DFT results

| Crystal | Case | Functional | Remark | Result |
|---|---|---|---|---|
| amorphous Si3N4 with 4.3×10¹⁴ cm⁻² NH2 and 4.3×10¹⁴ cm⁻² NH | reaction NH2* + OctPO3H2 → C8H18O3P* + NH3 (OctPO3H2 = octylphosphonic acid), 2.33 nm² cell, gas at 10 Pa | transition-state theory on optB88-vdW//r2SCAN+rVV10 | r2SCAN+rVV10 missed its lab check on sticking probabilities; its edge-sharing tetrahedra may be unusually reactive; one patch of a glass that a learned potential made; the slab has a lower form | log10 k_fwd (k_fwd in s⁻¹, adsorbed reactant) at 250 °C 5.0 |
| bare (110) face of tungsten | reaction MoCl5 → MoCl4* + Cl* at a full inhibitor layer of 1-octanethiol (bound by OctSH → C8H17S* + ½ H2; 6.1 per nm²), 1.48 nm² cell, gas at 10 Pa | transition-state theory on rev-vdW-DF2//r2SCAN+rVV10 | not checked against measurements; from a constrained structure, not a true saddle; the adsorbed precursor is ionized, so this holds only at about one per cell; the top may be a constrained point on the way into the layer; with estimated vibrations | log10 k_fwd (k_fwd in s⁻¹, adsorbed reactant) at 400 °C -28.1 |
| amorphous HfO2 with 6.7 OH per nm² | reaction Hf(NEtMe)4 → HfC12H32N4(H)* (in which the surface's O-H bond parts, with what it took from the surface in brackets; Hf(NEtMe)4 = tetrakis(ethylmethylamido)hafnium), 1.19 nm² cell, gas at 10 Pa | transition-state theory on optB88-vdW//r2SCAN+rVV10 | r2SCAN+rVV10 missed its lab check on sticking probabilities; crowded by its periodic images; includes a rearrangement of the surface; one patch of a glass that a learned potential made; with estimated vibrations | log10 k_fwd (k_fwd in s⁻¹, adsorbed reactant) at 250 °C 8.1 |
| clean TiN(100) surface | reaction Si2Cl6 → SiCl3* + SiCl3* at a full inhibitor layer of butanethiol (bound by BuSH → C4H9S* + ½ H2; 5.6 per nm²), 1.78 nm² cell, gas at 10 Pa | transition-state theory on optB88-vdW//r2SCAN+rVV10 | not checked against measurements; from a constrained structure, not a true saddle; the inhibitors move aside, over an unknown barrier; the reference layer relaxed to a lower form; with estimated vibrations | log10 k_fwd (k_fwd in s⁻¹, adsorbed reactant) at 400 °C -35.4 |